First-principles data

With a collision-limit estimate on r2SCAN-D4//PBE0-D3(BJ) with Lindemann falloff, we obtain for the gas-phase reaction Cu(P(CH3)3)Cp → CuCp + P(CH3)3 (remark: not checked against measurements) a log10 of an upper bound on the rate constant in s⁻¹ (300 °C, in 100 Pa of N2) of -5.7.
With a collision-limit estimate on r2SCAN-D4//PBE0-D3(BJ) with Lindemann falloff, we obtain for the gas-phase reaction CH2CNCCH → CH2CN + CHC (remark: not checked against measurements) a log10 of an upper bound on the rate constant in s⁻¹ (300 °C, in 100 Pa of N2) of -14.1.